GGA-PBEsol gives MgS (space group R3m) a total energy with respect to the P42/mnm structure of -26.58 meV per atom.

r²SCAN predicts that VRhSb (space group #216) (at a pressure of 2.5 GPa) has a volume of 18.1 A^3/atom.